Simulation summary

Calculations on a Ga atom (bonded to 5 O; to 4 O without the defect; 2.66 Å from the defect) at interstitial H (charge -1; as a hydroxyl; nearest metals Zn at 2.5 Å, Zn at 2.6 Å, Ga at 2.7 Å, Zn at 2.8 Å and Ga at 3.2 Å) in amorphous InGaZnO4 (cooled at 3 K/ps) with LAK on r2SCAN geometries (remark: such values missed their lab check; a learned potential made the glass; metals trap two of the electrons, and in HSE06 such forms are almost never as stable as charge +1; includes a lasting rearrangement of the glass) yield a quadrupole coupling C_Q of ⁷¹Ga of -6.2 MHz.

Calculations on an O atom (bonded to 4 In; 2.76 Å from the defect) at interstitial H (charge -1; as a hydroxyl; nearest metals In at 2.4 Å, In at 2.5 Å, In at 2.6 Å, In at 2.8 Å and In at 3.1 Å) in amorphous In2O3 with HSE06 on r2SCAN geometries (remark: such values missed their lab check; a learned potential made the glass; the structure isn't a minimum in HSE06; metals trap two of the electrons, and in HSE06 such forms are almost never as stable as charge +1; includes a lasting rearrangement of the glass) yield a quadrupole coupling C_Q of ¹⁷O of 5.95 MHz.

Calculations on Si2H6 on the TiN(111) surface with a full monolayer of O substituting for the next N layer (adsorbed without dissociation, 1.08/nm²) with r2SCAN+rVV10 (remark: not checked against measurements; an idealized termination; at best metastable, as a reacted form is lower in r2SCAN+rVV10) yield an adsorption energy (negative if bound) of -0.31 eV.

Calculations on the gas-phase silylation Rh(C2H4)2(acac) + Si2H6 → Rh(C2H4)2(SiH3) + SiH3OC(CH3)(CHC(CH3)(O)) (acac: acetylacetonate) with PBE0-D3(BJ)//ωB97X-D3(BJ) (remark: not checked against measurements; a far lower saddle may exist) yield a transition-state enthalpy at 298 K (relative to the separated reactants, singlet path, step 2 of 2) of 40.2 kJ/mol.